Computed values

* MnSi (Pm-3m): DFT (PBE) modulus of rigidity 100 GPa, Young's modulus 262 GPa
* Cu2PtCl6 (C2/m): r2SCAN+rVV10 modulus of rigidity 8 GPa, Young's modulus 22 GPa
* tetragonal Ni$_2$Be$_3$ (I4/mmm, #139): DFT (r2SCAN) modulus of rigidity 98 GPa, Young's modulus 250 GPa
* orthorhombic LuCoNi$_2$B$_2$ (Cmmm, #65): DFT (r2SCAN) modulus of rigidity 134.6 GPa, Young's modulus 335 GPa
* hexagonal ScHfB$_4$ (P6/mmm, #191): DFT (r2SCAN) modulus of rigidity 231 GPa, Young's modulus 516 GPa
* orthorhombic CeCr$_2$B$_6$ (Immm, #71): DFT (r2SCAN) modulus of rigidity 216 GPa, Young's modulus 503 GPa
* Ca3GaAs3 (Pnma): r2SCAN+rVV10 modulus of rigidity 34 GPa, Young's modulus 84 GPa
* Heusler ScCu2In (Fm-3m): DFT (r2SCAN) modulus of rigidity 52 GPa, Young's modulus 135 GPa
* ReO3-type uranic oxide: r2SCAN+U modulus of rigidity 66.6 GPa, Young's modulus 176 GPa
* cubic LiFeAlSi (F$\bar{4}$3m, #216): DFT (r2SCAN) modulus of rigidity 63 GPa, Young's modulus 158 GPa
* orthorhombic Hf$_2$ZnC (Cmcm, #63): DFT (r2SCAN) modulus of rigidity 80.5 GPa, Young's modulus 204 GPa
* orthorhombic EuMo$_2$Si$_2$B$_4$ (Immm, #71): DFT (PBE) modulus of rigidity 96 GPa, Young's modulus 245 GPa